{"compound": "orthorhombic BiSbS2I2", "space_group": "Pmn2_1", "system": "+1.5% uniaxial strain along [100], other dimensions held", "method": "SevenNet-0+D3(BJ) (machine-learned potential)", "remark": "without LO-TO splitting", "highest phonon wavenumber at q = 0 (without LO–TO splitting) [1/cm]": 281}
{"compound": "rhombohedral VMoC2", "space_group": "R-3m", "system": "at 9 GPa", "method": "DFT-PBEsol", "density of states within about 0.2 eV of the Fermi energy [states/eV per atom]": 0.534, "Fermi velocity averaged over the Fermi surface [10⁵ m/s]": 5.303}
{"compound": "hexagonal LaFe3Si2", "space_group": "P6/mmm", "system": "+2.4% biaxial strain in the (0001) plane, other dimensions held", "method": "DFT-PBE", "mean nearest-neighbour distance [Å]": 2.544, "shortest La–neighbor distance in the first coordination shell [Å]": 3.136, "maximum distance from La to its first-shell neighbors [Å]": 3.287}
{"compound": "hexagonal LaMn3Si2", "space_group": "P6/mmm", "system": "no spin", "method": "DFT-PBE", "density of states within about 0.4 eV of the Fermi energy [states/eV per atom]": 1.563}